First-principles data

Compound, Symmetry, Theory, Result
La2AgSi2, No. 127, DFT-r2SCAN, La 5d projected DOS at the Fermi level (states/eV per La atom) 0.89; La 4f projected DOS at the Fermi level (states/eV per La atom) 0.056; Ag 4d projected DOS at the Fermi level (states/eV per Ag atom) 0.089; Si 3p projected DOS at the Fermi level (states/eV per Si atom) 0.28
TmAl3, Pm-3m, DFT-r2SCAN, Tm 5d projected DOS at the Fermi level (states/eV per Tm atom) 0.42; Al 3p projected DOS at the Fermi level (states/eV per Al atom) 0.17
Ta4Au2CN, No. 164, DFT-r2SCAN, Ta 5d projected DOS at the Fermi level (states/eV per Ta atom) 0.62; Au 5d projected DOS at the Fermi level (states/eV per Au atom) 0.15; C 2p projected DOS at the Fermi level (states/eV per C atom) 0.084; N 2p projected DOS at the Fermi level (states/eV per N atom) 0.12
Mg2NiRuGe2, Ibam, DFT-r2SCAN, Ni 3d projected DOS at the Fermi level (states/eV per Ni atom) 0.55; Ru 4d projected DOS at the Fermi level (states/eV per Ru atom) 0.50; Ge 4s projected DOS at the Fermi level (states/eV per Ge atom) 0.026; Ge 4p projected DOS at the Fermi level (states/eV per Ge atom) 0.39